DFT results

PBEsol run on SnSiO4 in C2, +1.6% [010] uniaxial strain finished: first-shell Sn bond distance (max.) = 1.945 angstrom, mean transverse normal strain = -0.585 %
PBE run on Sn3SiO8 in Cmmm, at 10 GPa finished: first-shell Sn bond distance (max.) = 2.083 angstrom, relative volume variation = -4.537 %
PBE run on SnBi2Se2S in Imm2 finished: first-shell Sn bond distance (max.) = 3.114 angstrom
rev-vdW-DF2 run on SnCdO2 in Cm, -1.5% biaxial strain parallel to (010) finished: first-shell Sn bond distance (max.) = 2.613 angstrom, εzz (z normal to the (010) plane) = 1.134 %
PBEsol run on Ni3Cu3Sn2 in Pm, at p = 5 GPa finished: first-shell Sn bond distance (max.) = 2.696 angstrom, relative volume variation = -2.866 %
r2SCAN run on Ag5CuSn2 in Pmm2, +1% [010] uniaxial strain finished: first-shell Sn bond distance (max.) = 3.057 angstrom, mean transverse normal strain = -0.367 %
PBEsol run on SnSi7C8 in Cm, -1% biaxial strain parallel to (001) finished: first-shell Sn bond distance (max.) = 2.120 angstrom, εzz (z normal to the (001) plane) = 0.343 %
PBEsol run on PdAuSn8 in C222, +1.5% biaxial strain parallel to (001) finished: first-shell Sn bond distance (max.) = 3.086 angstrom, εzz (z normal to the (001) plane) = -1.528 %